Simulation summary

According to RPBE on rescaled r2SCAN geometries, an added fluorine atom in amorphous Ta₃₆Si₁₄N₅₀ (averaged over cells, 50% occupancy of the most stable site in equilibrium with ideal F₂ gas) (remark: not checked against measurements; a cell of the glass isn't fully settled; a learned potential made the glass) has a log₁₀(p/bar) of the gas at 25 °C of -103.5, a log₁₀(p/bar) of the gas at 100 °C of -80.9 and a log₁₀(p/bar) of the gas at 400 °C of -40.9.